DFT results

1. ordered Ga0.5Al0.5BN2 (Amm2, #38): r2SCAN lowest optical-branch frequency at the BZ center (negative for an imaginary mode) 198.6 cm-1
2. Sc5SbBi4 (Immm): r2SCAN lowest optical-branch frequency at the BZ center (negative for an imaginary mode) 46.58 cm-1
3. LaFClI (R3m, #160), +0.75% biaxial strain in the (0001) plane: HSE06+D3 ε⊥ (normal to the (0001) plane) -0.458 %
4. BeZnS2 (P-4m2, #115): HSE06 theoretical Eg 4.13 eV
5. Sc3SnO (Pm-3m, #221): PBEsol near-Fermi-level density of states (DOS, window half-width ≈ 0.2 eV) 0.951 states/eV per atom, GH 38.37 GPa, Young's modulus E in the Hill approximation 103.1 GPa, c11 146.3 GPa, c12 91.26 GPa, c44 47.95 GPa
6. NaCd2AlSe3S (Cm, #8): r2SCAN unit-cell parameter a 8.905 angstrom, unit-cell edge length b 8.827 angstrom, c-axis lattice parameter 6.956 angstrom, ρ 4.236 g/cm3, mean NN distance 2.441 angstrom, conventional unit cell angle β 128.8 °
7. TiMoN2 (P-6), on the lattice of ZrMoN2: r2SCAN (remark: doubtful) phonon-limited in-plane resistivity ρab at 300 K 44.24 μΩ·cm, phonon-limited resistivity along the c axis at 300 K 82.29 μΩ·cm, electron-phonon coupling strength λ 0.222, 300 K electron mean free path 7.177 nm
8. CsYSTe (R3m, #160): HSE06 theoretical smallest valence-to-conduction band gap at the same k-point 2.677 eV
9. CdLa3O (Pm-3m, #221): SevenNet-l3i5 (machine-learned potential) V/N 27.3 Å3/atom
10. hcp Ru (P63/mmc), +2% uniaxial strain along [1-100]: GFN1-xTB (tight binding) lowest optical-branch frequency at the BZ center (negative for an imaginary mode) 152.0 cm-1
11. NiZnGa (P4_2/mmc, #131): HSE06 lowest optical-branch frequency at the BZ center (negative for an imaginary mode) 75.55 cm-1
12. BaCuSn (P-6m2, #187): PBEsol Debye temperature from elastic wave velocities 170.9 K
13. ordered In0.8Al0.2P (Imm2, #44): r²SCAN-L effective mass of electrons 0.10 m_e
14. Ru2CuAl (P4mm, #99): HSE06 lowest optical-branch frequency at the BZ center (negative for an imaginary mode) 164.4 cm-1
15. BAl4SbAs4 (Imm2), at 6 GPa: r2SCAN εs 10.4
16. WVN (C2/m): LDA near-Fermi-level density of states (DOS, window half-width ≈ 0.2 eV) 0.597 states/eV per atom
17. ordered Sc0.5Al0.5N (P4/mmm, #123), at 4 GPa: r2SCAN unit-cell parameter a 3.033 angstrom, c-axis lattice parameter 4.300 angstrom, ρ 4.197 g/cm3, mean NN distance 2.144 angstrom, distance from scandium to the closest atom in its first coordination shell 2.144 angstrom, longest Sc–neighbour distance in the first coordination sphere 2.150 angstrom
18. Al8NP7 (P-4m2, #115): r2SCAN heat of formation -0.77 eV/atom
19. HfRhPt (Imm2): HSE06 (remark: doubtful: it relaxed to a cell whose proportions differ from the given one's by over 8%) theoretical Eg 0.00 eV
20. lutetium niobate (LuNbO4) (F-43m, #216): r2SCAN V/N 30.8 Å3/atom
21. TaGa2Co (F222): PBEsol (remark: doubtful: it relaxed to a cell whose proportions differ from the given one's by over 8%) V/N 14.1 Å3/atom
22. HfPtAg (I4mm, #107): PBEsol ρ 15.37 g/cm3, mean NN distance 2.778 angstrom, unit-cell parameter a 3.467 angstrom, c-axis lattice parameter 8.658 angstrom, mean distance d_avg of the 14 nearest atoms from the Hf site 3.025 angstrom
23. Ag2CaPbCl6 (R3, #146): PBEsol GH 6.49 GPa, Young's modulus E in the Hill approximation 18.44 GPa, c11 47.73 GPa, c12 34.95 GPa, c13 34.57 GPa, c33 43.38 GPa
24. ordered AlAs0.5Sb0.5 (P-4m2, #115), +1.2% biaxial strain in the (001) plane: PET-OMAD-S (machine-learned potential) lowest optical-branch frequency at the BZ center (negative for an imaginary mode) 80.16 cm-1, lattice thermal conductivity (κxx + κyy + κzz)/3 at 300 K 36.51 W/mK, in-plane (⊥ c) lattice thermal conductivity at 300 K 38.25 W/mK, c-axis κ_lat at 300 K 33.02 W/mK, mean phonon thermal conductivity κph at 300 K, excluding phonon-isotope scattering 37.08 W/mK
25. Zr3S5Te (P3m1, #156): LDA near-Fermi-level density of states (DOS, window half-width ≈ 0.2 eV) 0.213 states/eV per atom
26. SrV2PdSe8 (P-3, #147): r2SCAN (remark: without LO-TO splitting) top zone-centre optical mode 397 cm-1
27. silicon carbide (SiC) (P4_2/mnm, #136): RPA@r²SCAN heat of formation -0.25 eV/atom; vs measured: SiC (cubic, beta, F-43m): formation enthalpy -65.3 kJ/mol (298.15 K)
28. trigonal BaSi2 (P-3m1), +1.5% biaxial strain in the (10-10) plane, other dimensions held: SOGGA theoretical Eg 0.00 eV; vs measured: unstrained BaSi2 (Pnma): band gap 1.3 eV
29. BaScAu2Ga2 (P-3m1, #164): HISS compression modulus 71 GPa
30. silver tetracyanoborate (AgBC4N4) (P-43m, #215): HSE06 theoretical smallest valence-to-conduction band gap at the same k-point 6.166 eV
31. Na3Hg2In3Te8 (P-4): HSE06 V/N 37.6 Å3/atom
32. TiNi2Pt2 (C2/m): EAM (force field) compression modulus 196 GPa